Simulation summary

r2SCAN-D4//ωB97X-D3(BJ) gives gaseous SiCl⁻ (triplet, anion of: chlorosilylidyne radical) (remark: the singlet is spin-contaminated, so the true gap is probably about twice this) a S–T gap E$_{singlet}$ − E$_{triplet}$ (without ZPVE) of 0.18 eV.
PBE0-D3(BJ)//ωB97X-D3(BJ) gives gaseous Te2 (name: ditellurium) (remark: the singlet is spin-contaminated, so the true gap is probably about twice this) a S–T gap E$_{singlet}$ − E$_{triplet}$ (without ZPVE) of 0.20 eV.
B2GP-PLYP-D3(BJ)//ωB97X-D3(BJ) gives gaseous TiCpCl (name: chloro(cyclopentadienyl)titanium) (remark: the singlet is spin-contaminated, so the true gap is probably about twice this) a S–T gap E$_{singlet}$ − E$_{triplet}$ (without ZPVE) of 0.35 eV.
ωB97M-V//ωB97X-D3(BJ) gives gaseous WBr4 (name: tungsten tetrabromide) (remark: the singlet is spin-contaminated, so the true gap is probably about twice this) a S–T gap E$_{singlet}$ − E$_{triplet}$ (without ZPVE) of 0.31 eV.
B2GP-PLYP-D3(BJ)//ωB97X-D3(BJ) predicts that gaseous TeH⁺ (triplet, cation of: tellurium monohydride) (remark: the singlet is spin-contaminated, so the true gap is probably about twice this) has a S–T gap E$_{singlet}$ − E$_{triplet}$ (without ZPVE) of 0.40 eV.
r2SCAN-D4//ωB97X-D3(BJ) gives gaseous Mo(NH2)3⁻ (triplet, anion of: triamidomolybdenum) (remark: the singlet is spin-contaminated, so the true gap is probably about twice this) a S–T gap E$_{singlet}$ − E$_{triplet}$ (without ZPVE) of 0.47 eV.
ωB97M-V//ωB97X-D3(BJ) gives gaseous IrClBr3⁻ (triplet, anion of: tribromochloroiridium) (remark: the singlet is spin-contaminated, so the true gap is probably about twice this) a S–T gap E$_{singlet}$ − E$_{triplet}$ (without ZPVE) of 0.29 eV.
B2GP-PLYP-D3(BJ)//ωB97X-D3(BJ) predicts that gaseous OsS2 (name: osmium disulfide) (remark: the singlet is spin-contaminated, so the true gap is probably about twice this) has a S–T gap E$_{singlet}$ − E$_{triplet}$ (without ZPVE) of 0.21 eV.